First-principles data

PBEsol gives BaPd2Al5 (space group Immm) (wavelength: 633, thickness: 10) a volume-normalized absorption cross-section of a small spherical particle in water, averaged over λ = 400–700 nm of 16.5 μm² per μm³, a volume-normalized absorption cross-section of a small spherical particle in water, averaged over λ = 700–1350 nm of 5.2 μm² per μm³ and a mean interband contribution to Im ε between 800 and 2500 nm of 36.1.
r2SCAN gives AgPd₂Te₃Se₃ (space group R3, No. 146) (wavelength: 633, thickness: 10) a volume-normalized absorption cross-section of a small spherical particle in water, averaged over λ = 400–700 nm of 10.9 μm² per μm³, a volume-normalized absorption cross-section of a small spherical particle in water, averaged over λ = 700–1350 nm of 2.6 μm² per μm³ and a mean interband contribution to Im ε between 800 and 2500 nm of 64.5.
r2SCAN predicts that WC-type hafnium monosulfide (space group P-6m2, No. 187) has a volume-normalized absorption cross-section of a small spherical particle in water, averaged over λ = 400–700 nm of 11.4 μm² per μm³.
r2SCAN gives Rh₄AgIn₂₄Sn₄ (space group P4/m, No. 83) (wavelength: 633, thickness: 10) a volume-normalized absorption cross-section of a small spherical particle in water, averaged over λ = 400–700 nm of 11.0 μm² per μm³, a volume-normalized absorption cross-section of a small spherical particle in water, averaged over λ = 700–1350 nm of 3.3 μm² per μm³ and a mean interband contribution to Im ε between 800 and 2500 nm of 63.6.
r2SCAN predicts that NaSr3Mg4Rh2 (space group Pm) (wavelength: 633, thickness: 10) has a volume-normalized absorption cross-section of a small spherical particle in water, averaged over λ = 400–700 nm of 37.0 μm² per μm³, a volume-normalized absorption cross-section of a small spherical particle in water, averaged over λ = 700–1350 nm of 7.6 μm² per μm³ and a mean interband contribution to Im ε between 800 and 2500 nm of 31.0.
PBEsol gives LuRh₃ (space group Pm-3m, No. 221) (wavelength: 633, thickness: 10) a volume-normalized absorption cross-section of a small spherical particle in water, averaged over λ = 400–700 nm of 22.3 μm² per μm³, a volume-normalized absorption cross-section of a small spherical particle in water, averaged over λ = 700–1350 nm of 2.0 μm² per μm³ and a mean interband contribution to Im ε between 800 and 2500 nm of 64.3.
r2SCAN predicts that HgCd₂ (space group I4/mmm, No. 139) (wavelength: 886, thickness: 10) has a volume-normalized absorption cross-section of a small spherical particle in water, averaged over λ = 400–700 nm of 7.3 μm² per μm³, a volume-normalized absorption cross-section of a small spherical particle in water, averaged over λ = 700–1350 nm of 2.6 μm² per μm³ and a mean interband contribution to Im ε between 800 and 2500 nm of 34.8.
PBEsol predicts that TaVC₂ (space group R-3m, No. 166) (wavelength: 633, thickness: 10) has a volume-normalized absorption cross-section of a small spherical particle in water, averaged over λ = 400–700 nm of 13.2 μm² per μm³, a volume-normalized absorption cross-section of a small spherical particle in water, averaged over λ = 700–1350 nm of 6.5 μm² per μm³ and a mean interband contribution to Im ε between 800 and 2500 nm of 37.7.
r2SCAN gives TiTaMo3S10 (space group Cm) (wavelength: 633, thickness: 10) a volume-normalized absorption cross-section of a small spherical particle in water, averaged over λ = 400–700 nm of 5.2 μm² per μm³, a volume-normalized absorption cross-section of a small spherical particle in water, averaged over λ = 700–1350 nm of 3.2 μm² per μm³ and a mean interband contribution to Im ε between 800 and 2500 nm of 7.7.
PBEsol predicts that RuOsSi2 (space group Fm-3m) (wavelength: 633, thickness: 10) has a volume-normalized absorption cross-section of a small spherical particle in water, averaged over λ = 400–700 nm of 8.3 μm² per μm³, a volume-normalized absorption cross-section of a small spherical particle in water, averaged over λ = 700–1350 nm of 10.5 μm² per μm³ and a mean interband contribution to Im ε between 800 and 2500 nm of 6.0.
r²SCAN+rVV10 predicts that zirconium(I) bromide (space group R-3m, No. 166) has a volume-normalized absorption cross-section of a small spherical particle in water, averaged over λ = 400–700 nm of 9.5 μm² per μm³.